formula  symmetry  theory  result
MgIn2N2  P63/mmc  r²SCAN+rVV10  volume 14.4 Å³ per atom
CuAl8Si7O28  P1  DFT (r2SCAN)  formation energy -2.91 eV per atom
LiGe2N3  Cmc21  HSE06+D3  net magnetic moment 0.00 μB per atom
YbRe3O12  P63/m  hybrid DFT (HSE06)  calculated band gap 4.50 eV